Simulation summary

We ran ωB97X-D3(BJ) on the gas-phase reaction ReF6 + HCOOH → Re(HCOO)F5 + HF and found that its length of the reacting Re–F bond in the first reactant is 1.82 Å, its Mayer bond order (MBO) of the reactive Re–F bond in the first reactant is 1.07, its Hirshfeld charge of Re in the first reactant is 0.92 e, its length of the reacting H–O bond in the second reactant is 0.97 Å and its Mayer bond order of the reacting H-O bond in the second reactant is 0.95.